PBEsol on HSE06 geometries predicts that the F<sub>i</sub>-Ca<sub>Ga</sub> complex in wurtzite gallium nitride (charge -1, spin 1/2, about C1 symmetry, nucleus: Ga with 4 N at 1.93 to 1.95 Å, 4.5 Å from the atom with the most spin) has a ⁶⁹Ga nuclear quadrupole coupling eQV_zz/h of -5.07 MHz and a ∫(ρ↑ − ρ↓) dV over the atom's Voronoi cell of 0.010 electrons.